Simulation summary

compound & system & theory & remark & result \\
\hline
the reaction Mo(N(CH3)2)4* → Mo(CH3NCH2)(N(CH3)2)3* + H* on Mo(110) precovered with 14.3 Zn per nm² & 1.75 nm² cell & harmonic transition-state theory on r2SCAN+rVV10//rev-vdW-DF2 & the same calculation in rev-vdW-DF2 missed its lab check on clean surfaces' barriers; the barrier may be too high, as the path starts above the reactants' lowest state; may be too fast, as any rise to the separated fragments isn't counted & log10 of the forward rate constant in s⁻¹ (200 °C) 0.3; log10 of the forward rate constant in s⁻¹ (300 °C) 2.0; log10 of the forward rate constant in s⁻¹ (400 °C) 3.2; log10 of the reaction probability per collision from the gas (300 °C) -6.5 \\
aqueous-phase rupture of the Ge–O linkage in Ge(OH)2F-OSiH3, a cluster mimicking the oxide on SiGe, by the OH⁻ anion & 3 further explicit waters, etchant at 1 mol/L, an alternative to the lowest path found, associative path & LC-ωPBE-D3(BJ)/SMD//B3LYP-D4 & this method missed its lab check & Gibbs energy barrier at 25 °C (largest rise from the reactants or any minimum reached first) 49.7 kJ/mol \\
c-BN & Ti at the B position, charge 0, spin 1/2, about D2d symmetry, nucleus: N with 3 B at 1.52 to 1.53 Å and 1 Ti at 1.85 Å, 1.85 Å from the atom with the most spin, mean of 4 alike & PBEsol on HSE06 geometries & - & isotropic ¹⁴N hyperfine coupling a -3.26 MHz; axial ¹⁴N hyperfine coupling b (A∥ = a + 2b) 0.54 MHz; quadrupole coupling eQVzz/h of ¹⁴N -2.54 MHz; net spin on the atom (in its Voronoi cell) 0.018 electrons \\
surface step Ni(CO)4(ads) → Ni(CO)3(ads) + CO(ads) on Ni/Si-terminated NiSi(111) with a preadsorbed N(CH3)2 coverage of 2.6 nm⁻² & 1.16 nm² cell & rev-vdW-DF2 & this method missed its lab check on clean surfaces' barriers; the layer rearranges into a higher form than its reference, and a lower one may exist; it binds differently on the clean surface; the clean surface's value is doubtful & energy of the transition state less that on the clean surface, both relative to the gas 0.89 eV \\
a layer of atomic O on the Si-terminated C49-TiSi2(021) surface & axes a < c < b, 4.9 O atoms/nm² & RPBE on rescaled rev-vdW-DF2 geometries & the same calculation in rev-vdW-DF2 missed its lab check on pure metals; the real surface would probably be partly covered by its own adatoms & mean adsorption energy per O atom (O taken from gaseous H2O minus H2, negative if exothermic) -0.94 eV \\
F-43m AlAs host with silicon incorporated at 3.12% of the arsenic lattice positions (6.8×10²⁰ cm⁻³) & periodic array of neutral dopants, at the undoped r2SCAN lattice, no spin-orbit coupling & r2SCAN meta-GGA & not checked against measurements & dopant scattering potential for holes (rms matrix element times cell volume, between states 0.55 Å⁻¹ apart and 0.17 eV from the band edge) 98 eV Å³ \\
clean copper (100) surface & reaction ZnEt2 → ZnEt* + Et* (dissociative adsorption), 1.01 nm² cell & r2SCAN+rVV10 & this method missed its lab check on barriers; a higher saddle may lie on the way; no saddle was found & activation barrier (from the start of the path) 0.00 eV \\
Si(100)-(2×1):F with one F per dimer atom & etch step F2(g) → F (on a further Si) + F (on the site's own Sn and its neighbour Si), with the surface's Sn-Si parted (the first reaction of F2 near the Sn-Si back bond of (*Si)2(*SiF)SnF; Sn in place of the reacting Si atom), 1.18 nm² cell & HSE06-D3(BJ)//r2SCAN+rVV10 & not checked against measurements & adsorption energy before reaction (negative if bound) 0.02 eV; reaction energy (from the separated reactants to the product) -6.48 eV \\
a-In-Zn-O (cation ratio In:Zn = 1:2) & O atom (neighbours Zn at 1.95 Å (which has 4 O), In at 2.09 Å (6 O), Zn at 2.18 Å (5 O), In at 2.19 Å (5 O)), defect-free, quenched sample 4 & r2SCAN ΔSCF & not checked against measurements; a learned potential made the glass & core-level O 1s binding-energy shift (relative to its element's mean in the defect-free film) -0.45 eV \\
a-Ga-Zn-O (cation ratio Ga:Zn = 5:1) & O atom (bonded to 2 Ga and 1 Zn; 3.47 Å from the defect) at an O vacancy (charge 0; the missing O was bonded to 3 Ga; nearest metals Ga at 1.6 Å, Ga at 1.7 Å, Ga at 2.3 Å, Ga at 3.2 Å and Ga at 3.3 Å) & r2SCAN meta-GGA & not checked against measurements; a learned potential made the glass; includes a lasting rearrangement of the glass; with the core hole its sign may differ & initial-state O 1s binding-energy shift (relative to its element's mean in the defect-free film) -0.40 eV; initial-state O 1s binding-energy shift (relative to the same atom without the defect) -0.08 eV \\
amorphous multicomponent oxide with In, Ga and Zn cations in a mole ratio of 10:1:1 & O atom (neighbours In at 2.13 Å (which has 5 O), In at 2.20 Å (4 O), In at 2.23 Å (6 O), In at 2.36 Å (6 O); 3.44 Å from the defect) at an O vacancy holding one H (charge 0; as H on metal; the missing O was bonded to 4 In; nearest metals In at 1.9 Å, In at 2.0 Å, In at 2.5 Å, In at 2.9 Å and In at 4.1 Å) & r2SCAN meta-GGA & not checked against measurements; a learned potential made the glass; it may ionize in a larger cell; this form is never the stable one in HSE06 & isotropic ¹⁷O hyperfine coupling -52.4 MHz; principal ¹⁷O hyperfine value (smallest in size) -44.0 MHz; principal ¹⁷O hyperfine value (middle in size) -44.0 MHz; principal ¹⁷O hyperfine value (largest in size) -69.1 MHz \\
bare wurtzite ZnO(10-10) & C atom (in CH3; bonded to 3 H, and to Zn of the surface) of the adsorbed product of the step AlMe3 → AlMe2* + Me*, coverage 0.75 per nm² & r2SCAN+rVV10 & the product may have lower forms & shortest bond length C-H 1.09 Å; longest bond length C-H 1.10 Å; bond length C-Zn (to the surface) 1.97 Å; height above the adsorbate-free surface's top heavy atom 2.0 Å \\
bond-breaking step that turns adsorbed Hf(NH2)F3 into adsorbed Hf(NH)F3 plus hydrogen adatom on Hf/N-terminated HfN(100) & - & r2SCAN+rVV10//rev-vdW-DF2 & this method puts whole depositions too far uphill & reaction energy (each species adsorbed separately) -0.65 eV \\
reaction intermediate for the protolytic cleavage SiH2INH2 + NH3 → SiH2(NH2)2 + HI (gas phase) & singlet, whose only reacting bonds are the old H-N and the new Si-N & ωB97X-D3(BJ) & - & H-I distance (bond that the reaction forms) 2.26 Å; H-I Mayer bond order (bond that the reaction forms) 0.34 \\
polar orthorhombic (Pca21) ZrO2 with Zn on 3.12% of the cation sites and compensating vacancies on 1.56% of the O sites & (001) film at +2% biaxial strain, one quasi-random Zr31ZnO63 cell & r2SCAN+rVV10 & - & effective coordination number of Zn 5.0; mean bond length of Zn 2.084 Å; effective coordination number of Zr 6.5; mean bond length of Zr 2.151 Å; effective coordination number of O 3.3; mean bond length of O 2.150 Å \\
gas-phase ligand exchange Ti(N(CH3)2)3Cp + SiH2Cl2 → Ti(N(CH3)2)2CpCl + SiH2ClN(CH3)2 & - & transition-state theory with Eckart tunneling on r2SCAN-D4//ωB97X-D3(BJ) & not checked against measurements & log10 of the rate constant in cm³ molecule⁻¹ s⁻¹ (100 °C, high-pressure limit) -22.3; log10 of the rate constant in cm³ molecule⁻¹ s⁻¹ (200 °C, high-pressure limit) -21.3; log10 of the rate constant in cm³ molecule⁻¹ s⁻¹ (300 °C, high-pressure limit) -20.6; log10 of the rate constant in cm³ molecule⁻¹ s⁻¹ (400 °C, high-pressure limit) -20.1 \\
amorphous multicomponent oxide with In, Ga and Zn cations in a mole ratio of 1:1:2 & O atom (bonded to 1 In, 1 Ga and 1 Zn; 3.54 Å from the defect) at interstitial H (charge -1; as a hydroxyl; nearest metals Zn at 2.2 Å, In at 2.4 Å, Zn at 2.4 Å, Zn at 2.7 Å and Zn at 3.0 Å) & r2SCAN meta-GGA & such values missed their lab check; a learned potential made the glass; it may ionize in a larger cell; metals trap two of the electrons, and in HSE06 such forms are almost never as stable as charge +1 & quadrupole coupling C_Q of ¹⁷O 4.36 MHz; field-gradient asymmetry η 0.66 \\
Si dangling bond (backed by three N) after H addition, near the interface of Si3N4 on the polar faces of GaN & 5.1 Å into the amorphous Si3N4 from interface 2, the N face, (000-1), of GaN against Si3N4 & r2SCAN meta-GGA & one site in one model; this method missed its lab check & Si-H bond length (charge state 0) 1.471 Å; harmonic Si-H stretch wavenumber (charge state 0) 2288 cm-1; anharmonic Si-H stretch wavenumber (charge state 0) 2227 cm-1; harmonic Si-D stretch wavenumber (charge state 0) 1646 cm-1; anharmonic Si-D stretch wavenumber (charge state 0) 1614 cm-1 \\
amorphous multicomponent oxide with In, Ga and Zn cations in a mole ratio of 1:3:6 & O atom (bonded to 4 Zn; 3.96 Å from the defect) at interstitial H (charge -1; as H on metal; nearest metals Zn at 1.7 Å, Ga at 1.9 Å, Zn at 2.1 Å, Ga at 2.4 Å and Zn at 2.9 Å) & HSE06 on r2SCAN geometries & such values missed their lab check; a learned potential made the glass; usually not the lowest form at this charge & quadrupole coupling C_Q of ¹⁷O 1.30 MHz \\
EtOH adsorbed on GaN(10-10), with one NH2 on each top Ga and one H on each top N & coverage 1.01 per nm², intact & r2SCAN+rVV10 & - & deformation energy of the surface 0.20 eV; deformation energy of the adsorbate 0.08 eV; interaction energy of the deformed adsorbate and surface -1.00 eV; nonlocal dispersion term of the adsorption energy -0.22 eV \\
β-Si3N4(0001) with surface densities of 6.0 nm⁻² for NH2 and 6.0 nm⁻² for NH & band of the scissor of NH2 bonded to Hf and Si (2 modes per cell) at the reacting site after the step N-H* + N-HfCl3* → (N)2HfCl2* + HCl (earlier: HfCl4 binds at N-H and loses Cl as HCl), 1.5 nm² cell & r2SCAN+rVV10 & such values missed their lab check in r2SCAN+rVV10; the product may have lower forms & harmonic wavenumber (intensity-weighted mean) 1558 cm-1; harmonic wavenumber with D in place of H 1154 cm-1 \\
Rh in place of one Ti atom 5.1 Å below the Si/Ti-terminated TiSi(210) surface & axes b < c < a & r2SCAN+rVV10 on rescaled rev-vdW-DF2 geometries & the same calculation in rev-vdW-DF2 missed its lab check on pure metals & substitution energy (Rh taken from solid Rh, Ti returned to solid Ti) 1.31 eV \\
tetragonal (P42/nmc) Hf0.5Zr0.5O2 with uncompensated vacancies on 3.12% of the O sites & clamped to the polar phase's (111) plane at +2% biaxial strain, in its own lowest orientation, one quasi-random Hf16Zr16O62 cell & r2SCAN+rVV10 & this method missed its lab check; the tetragonal cell is distorted, and is tetragonal only on average & energy relative to the polar Pca21 film 23.3 meV per formula unit \\
interstitial oxygen near the interface between amorphous HfO2 and the underlying amorphous In2O3 & 6.8 Å into the amorphous In2O3 from interface 1, bonded to 1 In + 2 O at charge +2, bonded to 4 In at charge -2, Fermi level at the VBM of amorphous In2O3, against O2 molecules & HSE06 hybrid DFT & one site in one model; its depth differs with its charge; not checked against measurements & formation energy (charge +2) -2.14 eV \\
monoclinic ZrO2 & Ge at the Zr position next to Y at the Zr position, charge 0, spin 1/2, about C1 symmetry, nucleus: O with 3 Zr at 2.12 to 2.18 Å and 1 O at 2.20 Å, with the most spin & r2SCAN on HSE06 geometries & a lower, rearranged state exists; in a test radical the isotropic part was over 25% off the all-electron value & isotropic ¹⁷O hyperfine coupling a -87.5 MHz; axial ¹⁷O hyperfine coupling b (A∥ = a + 2b) -81.3 MHz \\
argutite (GeO2) & Os at the Ge position, charge +1, spin 3/2, about D2h symmetry, nucleus: Ge with 6 O at 1.84 to 1.91 Å, 2.94 Å from the atom with the most spin, mean of 2 alike & r2SCAN on HSE06 geometries & the ground state is unsure; the isotropic part lacks core polarization & isotropic ⁷³Ge hyperfine coupling a -12.1 MHz; axial ⁷³Ge hyperfine coupling b (A∥ = a + 2b) -0.41 MHz \\
reaction HCOOH* → HCO* + OH* on Rh(111) precovered with 1.3 hfac per nm² & 1.57 nm² cell, hfac: hexafluoroacetylacetonate & RPBE//rev-vdW-DF2 & not checked against measurements & reaction energy (each species adsorbed separately) 0.26 eV \\
extra H atom placed interstitially in amorphous In-Ga-Sn-Zn oxide with In:Ga:Sn:Zn = 2:1:1:2 & 145-atom sample no. 1, Fermi level at the conduction band minimum, against ½H2 & HSE06 hybrid DFT & a learned potential made the glass; not checked against measurements & formation energy at the most stable site (charge +1) -1.14 eV; formation energy at the most stable site (charge -1, counting only the hydride at -1) 1.29 eV; formation energy at the most stable site (charge -1, as a hydroxyl beside two trapped electrons) 0.62 eV \\
baddeleyite-type HfO2 & interstitial H atom next to interstitial O, net spin 1 μB at charge -2 and 0 μB at charge -3, in a metastable form at charge -2 & HISS & one charge is never the lowest (negative U); the pair isn't bound at some charges; such values missed their lab check & relaxation energy (charge -2, from the geometry of charge -3) 1.72 eV; Huang Rhys factor (charge -2, from the geometry of charge -3) 41; effective phonon energy (charge -2, along the -2/-3 configuration coordinate) 38 meV; relaxation energy (charge -3, from the geometry of charge -2) 2.18 eV; Huang Rhys factor (charge -3, from the geometry of charge -2) 49; effective phonon energy (charge -3, along the -2/-3 configuration coordinate) 42 meV \\
amorphous multicomponent oxide with In, Ga and Zn cations in a mole ratio of 2:1:2 & O atom (bonded to 2 In and 1 Zn; 2.45 Å from the defect) at an O vacancy with one H 2.2 Å away (charge -1; as H on metal; the missing O was bonded to 3 In and 1 Ga; the metals nearest to the vacant site are Ga at 1.6 Å, In at 2.2 Å, In at 2.5 Å, In at 2.5 Å and Ga at 3.4 Å) & r2SCAN meta-GGA & not checked against measurements; a learned potential made the glass; it may ionize in a larger cell; metals trap two of the electrons, and in HSE06 such forms are almost never as stable as charge +1; without the cell's charged background, about 0.2 eV higher per unit of positive charge; with the core hole its sign may differ & initial-state O 1s binding-energy shift (relative to its element's mean in the defect-free film) -0.85 eV; initial-state O 1s binding-energy shift (relative to the same atom without the defect) -0.21 eV \\
4H-SiC & Mg at the Si position next to interstitial C, on the quasi-cubic site of Si, net spin 1 μB at charge +1 and 0 μB at charge 0, in a metastable form at charge 0 & r2SCAN meta-GGA & it has rearranged away from the named sites; such barriers missed their lab check, and real ones can be far lower & classical capture barrier from the configuration-coordinate curves (electron capture at charge +1) 1.27 eV; Marcus capture barrier (electron capture at charge +1) 0.44 eV; Marcus capture barrier (hole capture at charge 0) 0.00 eV \\
gaseous Co(CH3CH(CH3)O)Cl & - & ωB97M-V//ωB97X-D3(BJ) & - & ground-state spin multiplicity 4 \\